DFT results

Calculations on monoclinic Rh2Al9 [P21/c] with DFT-r2SCAN (remark: without LO-TO splitting) yield a top zone-centre optical mode of 447 1/cm.

Calculations on orthorhombic AgTeO2(NO3) [Pbcn] with DFT-r2SCAN (remark: without LO-TO splitting) yield a top zone-centre optical mode of 1413 1/cm.

With r²SCAN+rVV10, we obtain for triclinic NaClO4·2H2O [P-1] (remark: without LO-TO splitting) a top zone-centre optical mode of 3753 1/cm.

Calculations on triclinic BaIrO5 [P-1] with DFT-r2SCAN (remark: without LO-TO splitting) yield a top zone-centre optical mode of 795 1/cm.